Computed values

We ran LDA on ordered Ta0.75Nb0.25C [R-3m, No. 166] (under biaxial strain of -1.5% in the (0001) plane) and found that its volume is 10.6 Å³/atom.
When MoGeSi [P2_1/m, No. 11] (+1% [100] uniaxial strain) is calculated with PET-OMat-S (machine-learned potential), the volume is 15.3 Å³/atom.
When GaInS3 [C2/m, No. 12] (under biaxial strain of -0.5% in the (001) plane) is calculated with PET-OMAD-S (machine-learned potential), the volume is 21.3 Å³/atom.
We ran r2SCAN on TiSi [Cmmm] (+1% biaxial strain in the (100) plane) and found that its volume is 14.6 Å³/atom.